Computed values

| Formula | Symmetry | System | Theory | Result |
|---|---|---|---|---|
| BaPaRhIr | P2₁/m, monoclinic | - | r2SCAN meta-GGA | E_form -0.7 eV atom⁻¹ |
| UAl₄ | I4/mmm, tetragonal | - | r2SCAN meta-GGA | magnetization M 0.0 Bohr magnetons per atom |
| BaGeH | Cmcm | (130) surface | r2SCAN+rVV10 | work function Φ 3.3 eV |
| AlIn₃As₄ (thickness 0.59 um, dopant conc. 1E+15 cm-3) | - | - | DFT (PBEsol) | energy relative to the constituent binaries 7.7 meV atom⁻¹ |
| CsPt₃Tl₅ | P6/mmm, hexagonal | (0001)-oriented surface | r2SCAN meta-GGA | specific surface energy 0.2 J m⁻² |
| BaMgCu₄ | P6/mmm, hexagonal | - | DFT (PBE) | magnetization M 0.0 Bohr magnetons per atom |
| NaSi₂H | P3m1, trigonal | - | r2SCAN meta-GGA | volumetric mass density 1.92 g/cm³; energy relative to competing phases 51 meV atom⁻¹; atomization energy per atom 3.28 eV atom⁻¹ |
| NaAuF₆ | R-3, rhombohedral | - | DD-r2SCANH with spin-orbit coupling | calculated E_gap 7.5 eV |